LAK on r²SCAN geometries gives a Ga atom (bonded to 5 O; 2.68 Å from the defect) at interstitial H (charge -1; as a hydroxyl; nearest metals Ga at 2.2 Å, Ga at 2.3 Å, Ga at 2.3 Å, Ga at 2.6 Å and Ga at 2.7 Å) in amorphous In-Ga oxide (In:Ga = 1:5) (remark: such values missed their lab check; a learned potential made the glass; metals trap two of the electrons, and in HSE06 such forms are almost never as stable as charge +1; includes a lasting rearrangement of the glass) a ⁷¹Ga C_Q of -20.8 MHz.